Within LDA, P21/c ZrO<sub>2</sub> co-doped with 6.25% Al and 3.12% Ge on the cation sublattice, charge-compensated by vacancies on 1.56% of O sites (stress-free, one quasi-random Zr29Al2GeO63 cell) is found to have a direction-averaged clamped-strain static permittivity of 19.0, a minimum principal value of the static relative permittivity tensor at fixed strain of 16.6, an intermediate principal component of the static permittivity tensor (clamped) of 19.4 and an ε<sub>max</sub>^S (static, largest principal value) of 21.1.

Within r²SCAN + Boltzmann transport with a constant mean free path, Nb<sub>5</sub>Cu<sub>4</sub>Si<sub>4</sub> (#87) (r2SCAN structure) (remark: not checked against measurements) is found to have a Δρ<sub>⊥</sub>/ρ<sub>0</sub> (orbital, averaged over three axes, Bλ = 100 T·nm) of 2.7 %, a Δρ<sub>⊥</sub>/ρ<sub>0</sub> (orbital, averaged over three axes, Bλ = 1000 T·nm) of 60 %, a three-axis-averaged longitudinal orbital magnetoresistance at Bλ = 100 T·nm of 1.3 % and a three-axis-averaged longitudinal orbital magnetoresistance at Bλ = 1000 T·nm of 28 %.

Within r²SCAN+rVV10, initially bare Al(110), after adsorbing 17.8 Cl per nm² (0.90 nm² cell) (remark: a rebuilt layer, which a real surface needn't reach) is found to have an average Bader charge, before surface modification, on surface Al atoms that receive 1 added Cl of 0.00 e, a mean Al–Al back-bond length before modification, for back bonds that stay intact, surface Al bonded to 1 of the added Cl of 2.808 Å and a mean Al–Al back-bond length after modification, intact back bonds of surface Al bonded to 1 added Cl of 2.835 Å.

An O atom (neighbours Ga at 1.92 Å (which has 4 O), In at 2.16 Å (5 O), In at 2.26 Å (5 O), In at 2.49 Å (5 O); 2.73 Å from the defect) at an O vacancy holding one H (charge +1; as H on metal; the missing O was bonded to 2 In, 1 Ga and 1 Zn; nearest metals Ga at 2.0 Å, In at 2.0 Å, In at 2.5 Å, Zn at 2.8 Å and Zn at 3.5 Å) in InGaZnO<sub>4</sub> (amorphous, low density, 4.75 g/cm³) was studied in r2SCAN (remark: not checked against measurements; a learned potential made the glass; without the cell's charged background, about 0.2 eV higher per unit of positive charge; with the core hole its sign may differ), where its ΔE<sub>B</sub>(O 1s, initial state) with respect to the pristine-film O average equals 1.00 eV and its initial-state ΔBE(O 1s) vs. the same atom without the defect equals 0.68 eV.

Within PBEsol ΔSCF on r²SCAN+rVV10 geometries, a surface N atom (bonded to 2 H and Si, and to S of the adsorbate; donating an H bond to N; level with the adsorbate-free surface's top heavy atom) beside adsorbed atomic S on β-Si<sub>3</sub>N<sub>4</sub>(0001) slab terminated by 6.0 NH<sub>2</sub> and 6.0 NH per square nanometer of surface (coverage 0.67 per nm²) (remark: its lab check passed, but had no case like this; at best metastable, as a reacted form is lower) is found to have a N 1s core-level binding energy (CLBE, from the surface's pre-adsorption vacuum level, aligned to one measured peak) of 404.00 eV and a ΔE<sub>B</sub>(N 1s) relative to the substrate line of 3.45 eV.

neutral loss of OH on electron ionization of gaseous ZrCl<sub>2</sub>(OH) (products: ZrCl<sub>2</sub>⁺ + OH + 2 e⁻) was studied in r²SCAN-D4//ωB97X-D3(BJ) (remark: not checked against measurements), where its E<sub>th</sub> (thermochemical, 0 K) equals 12.79 eV.

adsorbed layer of F atoms on Ru(0001) (1.02 nm² cell) was studied in r²SCAN+rVV10//rev-vdW-DF2, where its mean formation energy per adsorbate at 1.0 per nm², against F<sub>2</sub>(g) equals -3.36 eV, its mean formation energy per adsorbate at 3.9 per nm², against F<sub>2</sub>(g) equals -3.35 eV, its mean formation energy per adsorbate at 5.9 per nm², against F<sub>2</sub>(g) equals -3.35 eV, its mean formation energy per adsorbate at 7.9 per nm², against F<sub>2</sub>(g) equals -3.30 eV, its mean formation energy per adsorbate at 9.8 per nm², against F<sub>2</sub>(g) equals -3.23 eV and its mean formation energy per adsorbate at 11.8 per nm², against F<sub>2</sub>(g) equals -3.16 eV.

Within rev-vdW-DF2, Mo(NH<sub>2</sub>)F<sub>4</sub>(ads) on β-Mo<sub>2</sub>N(001) (Mo/N-term.) is found to have a net QTAIM charge on the adsorbate of -1.31 e, a ΔΦ (after minus before adsorption) at one adsorbate per 1.08 nm² of 0.90 eV and a highest harmonic wavenumber of the adsorbate of 3412 cm-1.

Within RPBE//rev-vdW-DF2, SiF<sub>2</sub>_ads → SiF_ads + F_ads on silicon-terminated NiSi<sub>2</sub>(111) (remark: not checked against measurements) is found to have an energy of reaction with all species adsorbed separately of -0.01 eV.

Within PW6B95-D3(BJ)//ωB97X-D3(BJ), the reactant complex of the gas-phase abstraction Ir(EtCp)(chd) + OH → Ir(cyclo[CH2CHCHCHCHCH])(EtCp) + H2O (doublet; chd: 1,3-cyclohexadiene) (remark: not checked against measurements) is found to have a H(298 K) − ΣH(free reactants, 298 K) of -112.0 kJ/mol.

The reaction O-H* + Hf(OtBu)4 → O-Hf(OtBu)3* + tBuOH (Hf(OtBu)4 = tetrakis(tert-butoxo)hafnium) at a full inhibitor layer of trimethoxy(propyl)silane (bound by Si(nPr)(OMe)3 + H* → SiC5H13O2* + CH4O; 2.8 per nm²), less one molecule per cell, on amorphous SiO2 with 4.1 OH per nm² (1.45 nm² cell, gas at 10 Pa) was studied in transition-state theory on r²SCAN+rVV10 (remark: not checked against measurements; one patch of a glass that a learned potential made; the slab has a lower form; with estimated vibrations), where its log10 k<sub>r</sub> (reverse reaction, k<sub>r</sub> in s⁻¹) at 250 °C equals 10.9 and its log10 of the fraction of impinging molecules that react at 250 °C equals -18.2.

polar orthorhombic (Pca21) ZrO2 with Er on 6.25% of the cation sites and compensating vacancies on 1.56% of the O sites ((001) film at +2% biaxial strain, one quasi-random Zr30Er2O63 cell, single domain, axis 1 the long one and 3 along the polarization as counted from fluorite) was studied in PBEsol (remark: not checked against measurements), where its elastic modulus C44 equals 72 GPa, its elastic modulus C55 equals 57 GPa and its elastic modulus C66 equals 86 GPa.